Simulation summary

near-interface V_S–H complex for h-BN on single-layer MoS₂, d = 1.5 Å from interface 1 into ML MoS₂ by r2SCAN+rVV10 (remark: one site in one model; includes a wider rearrangement of the stack; a broken-symmetry spin state; not checked against measurements) -> binding energy (positive if bound) relative to interstitial H 0.5 Å into the h-BN (Fermi level at the CBM of monolayer MoS2) 1.82 eV